* cubic iridium (No. 225), atomic C_ads on the (111) face, fcc-hollow adsorption of C midway between close-packed steps (type B, triangular microfacet), 3-fold coordinated by terrace Ir, C–C spacing 8.1 Å in the step direction, unreconstructed vicinal (332) with 12.5 Å terraces: DFT (PBEsol) (remark: not checked against measurements; on a coarse k-mesh; may be a saddle) energy above the most favorable binding site at the terrace center 0.30 eV
* N_O with added H near the a-Al2O3/a-In3GaZn2O8 interface, at a depth of 0.1 Å in amorphous In3GaZn2O8 from interface 1: r2SCAN meta-GGA (remark: one site in one model; includes a wider rearrangement of the stack; its depth differs with its charge; not checked against measurements) Eb(H) at constant q = +2 (vs. free H atom, Eb > 0 means bound) 3.58 eV
* N vacancy close to the SiO2/GaN interface for the two polar orientations of GaN, 0.7 Å into the GaN from interface 2, the N face, (000-1), of GaN against SiO2, at a site bonded to 3 Ga + 1 Si, Fermi level at the VBM of GaN, against N2 molecules: HISS (remark: one site in one model; the defect moves or rebonds away from this site; not checked against measurements) formation energy, charge state +2 -0.54 eV, formation energy, charge state +1 -0.03 eV
* amorphous ternary oxide containing gallium and zinc in a mole ratio of 1 to 2, O atom (neighbours Ga at 1.82 Å (which has 4 O), Zn at 1.92 Å (4 O), Zn at 1.94 Å (4 O)), pristine structure from quench run 3: LAK ΔSCF on r²SCAN geometries (remark: not checked against measurements; a learned potential made the glass) O 1s binding energy relative to the average for oxygen in the defect-free film -0.67 eV
* 4H-silicon carbide, Mg substituting for Si next to an interstitial F atom (Mg(Si)–F(i)), 4H polytype, charge +1, spin 1, on the quasi-cubic site of Si, about Cs symmetry, nucleus: Mg with 1 F at 1.78 Å, 4 C at 2.03 to 2.23 Å and 3 Si at 2.55 to 2.58 Å, part of the defect, 2.12 Å from the atom with the most spin: PBEsol on HSE06 geometries (remark: the isotropic part lacks core polarization) isotropic hyperfine constant a(²⁵Mg) 2.22 MHz, b(²⁵Mg) = (A∥ − a)/2 1.47 MHz
* bixbyite indium oxide (No. 206), vanadium substituting for In, charge +1, spin 1/2, on the In site with 6 O at a mean 2.19 Å, about C2 symmetry, nucleus: O with 1 V at 1.88 Å and 3 In at 2.26 to 2.38 Å, 1.88 Å from the atom with the most spin, mean of 2 alike: HSE06 hybrid DFT ¹⁷O isotropic hyperfine coupling constant 5.20 MHz, A_dip(¹⁷O) (A∥ = A_iso + 2A_dip) -2.41 MHz, electric quadrupole interaction constant eQV_zz/h of O-17 -2.41 MHz, ηQ 0.79, integrated spin magnetization in the atom's Voronoi volume -0.026 electrons, integrated s spin density inside the atomic PAW sphere -0.001 electrons
* InAlP2 (P-4m2), O on P's site: r²SCAN with HSE06 band edges (remark: this method missed its lab check on levels) ZPL energy for electron capture by the +1 charge state 1.14 eV, E_rel (e⁻ capture at q = +1) 0.43 eV, ⟨ħω⟩ (e⁻ capture, initial q = +1) 28 meV, lower bound on the HR factor for electron capture at charge +1 15.4, configuration-coordinate crossing-point barrier for electron capture by the +1 charge state 0.28 eV, emission FWHM at 300 K for electron capture in charge state +1 0.37 eV
* tetragonal SrTiO3 (I4/mcm), W on Ti's site, charge +1, spin 1/2, about C1 symmetry, nucleus: Ti with 6 O at 1.88 to 2.03 Å, 3.95 Å from the atom with the most spin: DD-PBE0 on HSE06 geometries (remark: some of the distortion may be the host's own) integrated spin magnetization in the atom's Voronoi volume 0.069 electrons
* amorphous In-Ga-Zn oxide (In:Ga:Zn = 4:2:3), Zn atom (bonded to 3 O and 1 H; to 4 O without the defect; 2.13 Å from the defect) at an O vacancy with one H 2.7 Å away (charge -1; as H on metal; the missing O was bonded to 1 In, 1 Ga and 1 Zn; the metals nearest to the vacant site are Zn at 1.8 Å, In at 1.8 Å, In at 2.8 Å, In at 2.9 Å and Ga at 3.1 Å): HSE06 on r²SCAN geometries (remark: such values missed their lab check; a learned potential made the glass; metals trap two of the electrons, and in HSE06 such forms are almost never as stable as charge +1) ⁶⁷Zn C_Q -48.7 MHz
* monoclinic zirconia, C substituting for O next to Cl substituting for O (C(O)–Cl(O)), charge 0, spin 1/2, on the O site with 4 Zr at a mean 2.21 Å and the O site with 3 Zr at a mean 2.09 Å, about C1 symmetry, nucleus: O with 3 Zr at 2.04 to 2.18 Å, 4.27 Å from the atom with the most spin: DD-PBE0 on HSE06 geometries (remark: this charge is never the stable one) ¹⁷O isotropic hyperfine coupling constant -4.43 MHz, A_dip(¹⁷O) (A∥ = A_iso + 2A_dip) -2.28 MHz, integrated spin magnetization in the atom's Voronoi volume 0.013 electrons
* otherwise H-covered Si(110), band of the Si-H stretch of SiH bonded to Ge and two Si (one mode per cell) beside the reacting site before the step Si2H6(g) → Si2H5* + H* (at two bonded surface atoms (bare Si and bare Ge)), 1.3 nm² cell: DFT (PBEsol) harmonic wavenumber 2065 1/cm
* bare Rh(111), ordered monolayer of the alkyne C14H26 (R-C≡CH → RCC* + ½ H2, R = dodecyl), 5.36 molecules per nm², 1 per cell: optB88-vdW on rev-vdW-DF2 geometries (remark: this kind of calculation missed its lab check; such changes were mostly too negative; noisy by about 0.05 eV) change in work function after coating (Δφ) -1.48 eV
* H at an interstitial site near the interface between (11-20)-oriented 4H-SiC and its SiO2 overlayer, amorphous SiO2 layer, 2.2 Å away from interface 1, bonded to 1 oxygen atom(s) when the charge is +1 and 1 when it is -1: HSE06 hybrid DFT (remark: one site in one model; includes a wider rearrangement of the stack; the defect moves or rebonds away from this site; the H stays a proton, with its electrons on the stack's own atoms; its depth differs with its charge; this method missed its lab check; includes rebonding) mass-weighted displacement ΔQ between charge states +1 and -1 10.7 amu^½ Å
* Nb2N (P-31m), Zn migration by the vacancy mechanism, on Nb's site, paired with a vacancy of Nb: optB86b-vdW on r²SCAN geometries (remark: the same calculation in r2SCAN missed its lab check) extrinsic diffusion activation energy (fixed vacancy concentration) 2.86 eV
* (CH3)2NNH2 adsorbed on Mo(110) with an Br precoverage of 5.3 nm⁻², slab area 1.12 × 10⁻¹⁴ cm² per cell: optB88-vdW//rev-vdW-DF2 (remark: the same calculation in rev-vdW-DF2 missed its lab check on clean surfaces) surface binding energy of the adsorbate, Eb (negative if bound) -1.20 eV, ΔΔE_ads vs. clean surface (positive = weaker binding) 0.60 eV
* α-cristobalite SiO2(101) slab bearing 4.9 single silanols (≡Si-OH) per square nanometer of surface, band of the bend of OH bonded to Si and Zn (one mode per cell) at the reacting site before the step Zn-O-H* + HfCl4 → Zn-O-HfCl3* + HCl (earlier: ZnMe2 binds at O-H and loses Me as CH4, then H2O replaces the grafted group's Me with OH, releasing CH4), computational cell 1.6 nm² in area: r²SCAN+rVV10 (remark: not checked against measurements) infrared band strength per cell for out-of-plane polarisation 38 km/mol
* cristobalite-like germanium diselenide (No. 122), Bi substituting for Ge (Bi(Ge)): HSE06 hybrid DFT (remark: spin-orbit coupling matters here, and is left out; a charge may not be stable; the host's gap may be too narrow; this method missed its lab check) (0/+1) level relative to the valence band maximum 0.78 eV, (0/+1) level's depth below the conduction band minimum 1.66 eV, (-1/0) level relative to the valence band maximum 0.91 eV, (-1/0) level's depth below the conduction band minimum 1.54 eV
* cubic aluminum nitride (No. 216), cleavage along the (110) plane, aluminum and nitrogen in the top layer of each fracture surface, split between planes spaced 1.54 Å apart: r²SCAN+rVV10 on r²SCAN geometries (remark: not checked against measurements) relaxed cleavage energy (sum over both faces, 1×1 cell) 5.48 J m⁻², unrelaxed cleavage energy (total for both faces) 6.66 J m⁻², maximum traction under rigid separation (estimated at the r2SCAN peak-traction opening) 46.6 GPa
* alpha-alumina, Hf substituting for Al next to La substituting for Al (Hf(Al)–La(Al)), lowest-energy configuration for each charge state: DD-r²SCAN (remark: not checked against measurements) (0/+1) level relative to the valence band maximum 7.78 eV, pressure coefficient of the (+1/0) transition level relative to the valence band maximum 11 meV/GPa, pressure coefficient of EC − ε(+1/0) 39 meV/GPa
* Si-H cleavage by OH⁻(aq) in SiH2(OH)-H, associative pathway, 3 additional explicit waters, etchant concentration 1 mol/L: PBE0-D3(BJ)/SMD//B3LYP-D4 (remark: this method missed its lab check) G(product complex) − G(separated reactants) at 25 °C -83.6 kJ/mol
* SiCl2OCH3* → CH3O* + SiCl2* on the Si-terminated ZrSi2(021) surface (c < a < b): r²SCAN+rVV10//rev-vdW-DF2 (remark: the same calculation in rev-vdW-DF2 missed its lab check) activation energy (Ea) relative to the adsorbed reactant state 1.21 eV
* orthorhombic molybdenum mononitride (No. 62), Na diffusion by exchange with a vacancy, replacing molybdenum, paired with a molybdenum vacancy, with b < c < a: RPBE on r²SCAN geometries (remark: not checked against measurements; the perfect host can distort, which makes this less sure; a structure wasn't relaxed in its final electronic state; activation energies built on it missed their lab check) energy barrier for migration parallel to [010] 2.68 eV, upper bound on the migration barrier within the (100) plane 2.84 eV, upper bound on the migration barrier for three-dimensional diffusion 3.28 eV, E_saddle,max (solute hops) − E_min (solute–vacancy pair) 1.26 eV
* TS3 structure for aqueous HF2⁻ cleavage of the Si-Si bond of the silicon cluster model SiH2(SiH3)-SiH3, no further explicit waters, etchant at 1 mol/L, associative path; at this point: H transfer: B3LYP-D4/C-PCM r(Si–Si_leaving) 3.534 Å, magnitude of the imaginary wavenumber 136 1/cm
* the aqueous equilibrium [TaO(OH)3(H2O)2] + C7H6O3 ⇌ [Ta(C7H4O3)(OH)3(H2O)] + 2 H2O, ligand, in any protonation state: salicylate: ωB97M-V/SMD//B3LYP-D4 with no outer waters (remark: not checked against measurements, and ωB97M-V/SMD's mean absolute error on binding constants is 9.3 log units) decadic logarithm of Keq at 25 °C 8.4, ΔrG⦵(25 °C) -47.9 kJ/mol